DFT results

crystal & system & theory & Co–O(ligand) Wiberg bond index & minimum Co–water Wiberg bond order & maximum cobalt–water bond order (Wiberg) \\
\hline
aqueous [Co(NO3)(H2O)5]⁺ & octahedral, quartet, ligand bound by 1 O; ligand, in any protonation state: nitrate & ωB97M-V/SMD//B3LYP-D4 with no outer waters & 0.16 & 0.16 & 0.17 \\